HSE06 hybrid DFT run on CTe2 [No. 136] finished: computed energy band gap = 1.13 eV
DFT (PBEsol) run on HgI [P63mc], at 0.5 GPa (remark: doubtful: it includes the strain energy of another functional's geometry) finished: H − H(I4/mmm) = 279.8 meV atom⁻¹
HSE06 hybrid DFT run on Cr2AsTe6 [No. 162] finished: largest local magnetic moment (spin contribution) = 3.074 μB
PBEsol+DMFT run on TiCoCuIr [No. 216] finished: max. long-lived d moment (PM state) = 1.025 μB, largest unscreened (instantaneous) d-shell local moment = 1.675 μB, quasiparticle mass enhancement 1/Z = 2.488
HSE06 hybrid DFT run on ordered SrS0.2Se0.8 [No. 71] finished: density = 4.325 g/cm3, mean distance to the closest neighbouring atom = 3.094 Å, lattice parameter a = 4.399 Å, unit cell dimension b = 6.231 Å, unit cell dimension c = 22.02 Å, ⟨d⟩ from the Sr site to its 6 NNs = 3.114 Å
r2SCAN+rVV10 run on TiSn2Pt2Se10 [No. 156], uniaxial strain ∥ [1-100]: -1.2% finished: mean ε_trans = 0.518 %
DFT (PBEsol) run on TiNi2 [No. 227] finished: mean density of states in a window of roughly ±0.2 eV centred on E_F = 1.345 states/eV per atom, Hill-averaged shear modulus G_H = 97.11 GPa, Young's modulus E in the Hill approximation = 251.1 GPa, elastic modulus C11 = 307.0 GPa, elastic modulus C12 = 149.9 GPa, elastic modulus C44 = 111.9 GPa
EAM (force field) run on PdPt2Al [No. 123] (remark: without LO-TO splitting) finished: ω_max(Γ) = 285 cm⁻¹
SCAN run on Hf5IrIn4 [No. 123] (remark: doubtful: it includes the strain energy of another functional's geometry) finished: ΔE_f = -0.46 eV atom⁻¹
HSE06 hybrid DFT run on CrTi2Te4 [No. 12], up-up-down spin configuration finished: computed energy band gap = 0.00 eV
r2SCAN meta-GGA run on Ni3AuSe [No. 221] finished: ΔE_f = 0.38 eV atom⁻¹
r2SCAN meta-GGA run on WRh3 [No. 194] finished: elastic modulus C33 = 562.1 GPa, elastic modulus C44 = 131.2 GPa, Hill-averaged Poisson ratio = 0.294, longitudinal sound speed in the polycrystalline material = 5.926 km s⁻¹, transverse sound velocity v_t of the polycrystalline aggregate = 3.201 km s⁻¹, θ_D from elastic constants = 441.0 K
r2SCAN meta-GGA run on ScMnPd2 [P4/mmm] finished: cell volume per atom = 16.1 A^3/atom
DFT-LDA run on B2Al2NP3 [No. 156] finished: mean density of states in a window of roughly ±0.2 eV centred on E_F = 0.087 states/eV per atom
AM05 run on Rb2CoF6 [No. 225], uniaxial strain ∥ [001]: -2.4% finished: magnetic moment = 0.11 μB per atom
DFT (PBEsol) run on Ga4B3Sb7 [R3] finished: directionally averaged hole effective mass (harmonic mean) = 0.131 m_e
DFT (PBEsol) run on V6Pb2O [No. 164] finished: ΔE_f = -0.32 eV atom⁻¹
DFT (PBEsol) run on MgCu3S2TeSe [No. 6] finished: ΔE_f = -0.33 eV atom⁻¹
AM05 run on InN [No. 136] finished: ΔE_f = -0.01 eV atom⁻¹; vs experimental value: InN (P63mc): formation enthalpy = -4.2 kcal/mol (298 K)
optPBE-vdW run on ordered Cd0.2Zn0.8S0.4Se0.6 [No. 160], +2.4% isotropic strain within the (0001) plane finished: computed energy band gap = 1.10 eV
r2SCAN meta-GGA run on Ti4TaAl5 [No. 123], -0.8% isotropic strain within the (001) plane finished: computed energy band gap = 0.00 eV
SevenNet-l3i5 (machine-learned potential) run on Zr4C2NO [No. 166] (remark: without LO-TO splitting) finished: ω_max(Γ) = 534 cm⁻¹
PBEsol+SOC run on Co2Pt [No. 164] finished: mean density of states in a window of roughly ±0.2 eV centred on E_F = 0.884 states/eV per atom, largest local magnetic moment (spin contribution) = 1.746 μB, maximum absolute m_orb over all atomic sites = 0.087 μB
DFT (PBEsol) run on InB2NSb2 [No. 156] finished: ΔE_f = 0.19 eV atom⁻¹
PET-OMat-S (machine-learned potential) run on V8N [No. 136] finished: elastic modulus C44 = 44.18 GPa, Hill-averaged Poisson ratio = 0.366, longitudinal sound speed in the polycrystalline material = 6.572 km s⁻¹, transverse sound velocity v_t of the polycrystalline aggregate = 3.018 km s⁻¹, θ_D from elastic constants = 435.2 K
r2SCAN meta-GGA run on ZnInGaSe3Te [No. 1], ordered P1 structure with 50% unlike-atom pairs finished: ΔE_f = -0.67 eV atom⁻¹
r2SCAN+D3(BJ) run on VTi2S2Se4 [No. 156] finished: ΔE_f = -1.09 eV atom⁻¹
DFT (PBEsol) run on AgRbLi2Te2 [P4mm] finished: elastic modulus C11 = 45.00 GPa, elastic modulus C12 = 1.20 GPa, elastic modulus C13 = 14.54 GPa, elastic modulus C33 = 34.28 GPa, elastic modulus C44 = -3.41 GPa
r2SCAN meta-GGA run on ordered Hf0.5Ti0.5Sn2Al3 [No. 121] finished: cell volume per atom = 19.8 A^3/atom
DFT (PBEsol) run on EuCuAs [No. 109] finished: density = 8.002 g/cm3, mean distance to the closest neighbouring atom = 2.628 Å, lattice parameter a = 4.107 Å, unit cell dimension c = 14.29 Å, ⟨d⟩ from the Eu site to its 12 NNs = 3.141 Å
PBEsol+DMFT run on NbCo4Pt [F-43m] finished: max. long-lived d moment (PM state) = 0.569 μB, largest unscreened (instantaneous) d-shell local moment = 1.741 μB, quasiparticle mass enhancement 1/Z = 1.782
MS2 run on ordered Y2Ga0.5Al0.5N3 [No. 12] finished: conduction-band effective mass = 0.33 m_e